DFT results

When CaTb₂Zn₃ [No. 123] is calculated with r²SCAN+rVV10 (remark: 4f levels left out), the calculated E_gap is 0.00 eV.
We ran r²SCAN+DMFT at 600 K with a fixed double counting, paramagnetic on hcp Fe [No. 194] (double counting: fixed, kelvin: 600) and found that its band gap of the paramagnetic state from DMFT is 0.0 eV. When Fe (phase not stated) is measured, the band gap is 0 eV (a metal, no gap).
We ran r²SCAN on Cu₂HgSnSeS₃ [No. 8] and found that its formation energy is -0.37 eV atom⁻¹.
When In₃₂P₃₁N [No. 215] (compare: mixture) is calculated with RPBE against the same mixture relaxed again, the ΔE_RPBE vs. competing-phase mixture is 20 meV atom⁻¹.
When a neutral vacant Zn site in wurtsalt ZnZrN₂ (Zn-rich regime) is calculated with r²SCAN, the ΔEf is 3.73 eV.
When Zn3Al2SeS5 [R3] is calculated with G0W0 with the Wannier-Mott model (from r²SCAN) (remark: with the binding by the Wannier-Mott model), the calculated optical band gap (G0W0-BSE) is 3.84 eV and the lowest direct exciton energy (G0W0+BSE) is 3.87 eV.
We ran r²SCAN on HfSnO₄ [No. 13] and found that its density ρ is 8.27 g cm⁻³, its energy above the lowest-energy combination of other phases is 29 meV atom⁻¹ and its crystal binding energy relative to isolated atoms is 6.30 eV atom⁻¹.
We ran r²SCAN on interstitial F in W5N6 [P63/mcm] and found that its F binding energy (one added atom) is -0.43 eV, its relaxation volume of one F interstitial is 4.8 Å³ and its change in the cell's net magnetic moment due to a single fluorine interstitial is 0.00 Bohr magnetons.
We ran r²SCAN on RbZr₂Sb₃O₁₂ [No. 167] and found that its average volume per atom is 18.8 Å3/atom.
We ran r²SCAN on CaLaPt [No. 62] and found that its bulk modulus is 50 GPa.
When the (001) surface of BaAl₂Ge₂ [No. 62] is calculated with r²SCAN, the work function Φ is 2.91 eV.
We ran r²SCAN on Mn₅Co₆Si [No. 71] and found that its formation energy is -0.24 eV atom⁻¹.